orthorhombic Sr2Ge was studied in HSE06, where its calculated min. direct gap equals 0.80 eV, its calculated fundamental gap including spin–orbit effects equals 0.79 eV, its density ρ equals 4.04 g/cm3 and its energy above the convex hull of competing phases equals -52 meV atom⁻¹.

epsilon-FeSi was studied in r2SCAN, where its lowest E_f (antisite pair) equals 2.26 eV.

Within r2SCAN, Ru16N (space group P-3m1) (ISPIN = 1) is found to have a density ρ of 12.11 g/cm3, a crystal binding energy relative to isolated atoms of 6.11 eV atom⁻¹ and a Fermi-level density of states of 0.776 per eV per atom.

Within r²SCAN+rVV10, PdIn2 (space group Fm-3m) is found to have a formation energy per atom of -0.47 eV atom⁻¹.

Within r²SCAN+U, Li5Ni2Fe5O12 (space group C2) is found to have a bulk modulus B of 153 GPa.

BaSiTeO6 (space group P312) was studied in r²SCAN for the defects, against the other code's G0W0 band edges, where its p-type doping limit above the G0W0 VBM equals 3.09 eV and its n-type Fermi-level limit below the G₀W₀ conduction band edge equals 1.20 eV.

Ca16Sn15AsO48 (space group P-1) was studied in r²SCANh (remark: the magnetic order is undecided), where its net magnetization equals 0.01 μ_B/atom.

chalcopyrite MgGeP2 was studied in DD-RSH-CAM with spin-orbit coupling, where its calculated band-gap energy equals 2.23 eV. When MgGeP2 (sphalerite, F-43m) is measured, the band gap is 2.0 eV.

Within r²SCAN+rVV10, Cu2GaAlO4 (space group P2/m) is found to have a V/N of 10.3 Å3/atom.

A (3-2-12)-oriented surface of SrCa7Ta12O38 (space group R3) was studied in r2SCAN, where its specific surface energy equals 1.04 J/m2.

Nb3Sb2Te5 (space group I-43m) was studied in r²SCAN+rVV10, where its density ρ equals 8.03 g/cm3, its energy above the convex hull of competing phases equals -21 meV atom⁻¹ and its crystal binding energy relative to isolated atoms equals 4.30 eV atom⁻¹.

Within B3LYP, Si16OS31 (space group C2) is found to have a net magnetization of 0.00 μ_B/atom.

Within r²SCAN+rVV10, RhAl31Sb8As24 (space group R3m) is found to have a formation energy per atom of -0.45 eV atom⁻¹.

A (10-14)-oriented surface of Sc2AsTe (space group R-3m) was studied in r2SCAN, where its electron work function equals 3.47 eV.

A (1 3 0)-oriented surface of Nd5GaSe4 (space group I4/m) was studied in RPBE, where its DFT-RPBE adsorption energy E_ads of N equals -0.17 eV.

The (211) surface of ZrTe4 (space group I41/a) was studied in r2SCAN, where its specific surface energy equals 0.16 J/m2.